Calculated properties

r2SCAN meta-GGA run on Zn2SiSe4 (I-42m) finished: crystal density = 4.69 g/cc, formation energy ΔEcp relative to the most competing phases = 12 meV per atom, E_coh = 3.23 eV per atom
r2SCAN+DMFT at 600 K with a fixed double counting, paramagnetic run on Cr-Rh compound CrRh3 (Pm-3m) finished: band gap of the paramagnetic state from DMFT = 0.0 eV, largest single-axis instantaneous local moment from dynamical mean-field theory = 2.70 μ_B, DMFT long-time local moment along one axis in the paramagnetic state, maximum over sites = 1.77 μ_B
r2SCAN meta-GGA run on anti-Ruddlesden-Popper Ba4Sb2O (I4/mmm), (001) surface plane finished: specific surface energy = 0.33 J m⁻²
r2SCAN+U+V run on Na2MnTiS4 (sodium manganese titanium sulfide) (P2/m), element: Mn finished: average linear-response Hubbard U (r2SCAN) = 5.42 eV, metal–ligand ⟨V⟩ (LR, r2SCAN) = 0.39 eV
r2SCAN meta-GGA run on Mo3Mn3B8 (molybdenum manganese boride) (Pmm2) finished: crystal density = 7.21 g/cc, formation energy ΔEcp relative to the most competing phases = 26 meV per atom, E_coh = 5.88 eV per atom, density of states at the Fermi energy = 0.34 per eV per atom
r2SCAN meta-GGA run on La3GdO (lanthanum gadolinium oxide) (Pm-3m), (211) surface plane finished: specific surface energy = 0.89 J m⁻²
HSE06 hybrid DFT run on Mg2BiN (R-3m) finished: calculated bandgap energy = 0.00 eV
HSE06 hybrid DFT run on SrZn2O3 (strontium zinc oxide) (Immm) finished: calculated Eg (direct) = 3.65 eV
PBEsol+DMFT at 600 K run on AlVO3 (aluminum vanadium oxide) (R-3) finished: magnetic-ion character at the poorer band edge in DMFT, set to 0 if gapless or if a wide band determines the gap = 88 %
r2SCAN meta-GGA run on CaAl2O4 (monocalcium aluminate) (P2_1/m), (010) surface plane finished: ionisation energy = 5.61 eV
r2SCAN meta-GGA run on NaSr3SbO6 (R-3c), (10-11) surface plane (remark: may be polar) finished: specific surface energy = 1.25 J m⁻²
r2SCAN meta-GGA run on LaO(NO3) (lanthanum oxynitrate) (Pmmn) finished: crystal density = 4.66 g/cc, formation energy ΔEcp relative to the most competing phases = 40 meV per atom, E_coh = 5.12 eV per atom
r2SCAN meta-GGA run on W2B (I4/m) finished: bulk modulus B0 = 346 GPa
r2SCAN meta-GGA run on MgZn3S4 (magnesium zinc sulfide) (P-43m) finished: crystal density = 3.56 g/cc, formation energy ΔEcp relative to the most competing phases = 19 meV per atom, E_coh = 3.38 eV per atom
r2SCAN meta-GGA run on Na2MgCl4 (sodium magnesium chloride) (Pbam) finished: crystal density = 2.27 g/cc, formation energy ΔEcp relative to the most competing phases = 8 meV per atom, E_coh = 3.42 eV per atom
r2SCAN+U run on La2MoO5 (lanthanum molybdenum oxide) (P4/m) finished: net magnetization = 0.00 Bohr magnetons per atom
r2SCAN meta-GGA run on NbVO5 (niobium vanadium oxide) (Pnma) finished: formation enthalpy = -2.73 eV per atom
r2SCAN meta-GGA run on MnGa2 (P4/mmm) finished: formation enthalpy = -0.16 eV per atom
HSE06 hybrid DFT run on wurtzite-derived Mg2PN3 finished: calculated Eg (direct) = 5.80 eV
r2SCAN+rVV10 run on Ga4Sb3P (P-43m) finished: cell volume per atom = 26.1 Å3/atom
HSE06 hybrid DFT run on FeAlCrO4 (iron aluminum chromium oxide) (Imma) finished: site magnetic moment (max.) = 3.31 μ_B, net magnetization = 0.17 T, energy of the lowest non-ferromagnetic order relative to the ferromagnetic state = -34 meV per magnetic atom
r2SCAN meta-GGA run on Li3Ho5S8 (lithium holmium sulfide) (R-3m) finished: crystal density = 5.71 g/cc, formation energy ΔEcp relative to the most competing phases = 6 meV per atom, density of states at the Fermi energy = 0.20 per eV per atom
derived from the RPA on the spins' coupling (on r2SCAN+U's orbitals) run on CaFeSi2O6 hedenbergite (remark: too small to rank the orders) finished: RPA stabilisation of the most favourable antiparallel state with respect to the ferromagnet = 0.2 meV per magnetic atom
DFT (PBEsol) run on Sc-Mo compound Sc2Mo (P4/nmm) finished: G-modulus = 41 GPa, Young's modulus E = 106 GPa